First-principles data

Ta3TiC4 (Cmmm) was studied in MACE-MPA-0 (machine-learned potential), where its volume equals 10.9 Å³/atom.